DFT results

Within rev-vdW-DF2, the reaction N2O* → N2* + O* on Mo(110) precovered with 8.9 Cl per nm² (1.12 nm² cell) (remark: the barrier may be far too high, as the path may not begin at the reactant's lowest pose; the layer rearranges into a higher form than its reference, and a lower one may exist) is found to have a TS N···O distance (bond cleavage) of 1.35 Å, an imaginary frequency of the transition state (magnitude, rigid slab) of 99 cm^-1, a total net Bader charge of the adsorbed species in the TS geometry of -1.31 e and a ΔZPE‡ (forward) of -0.05 eV.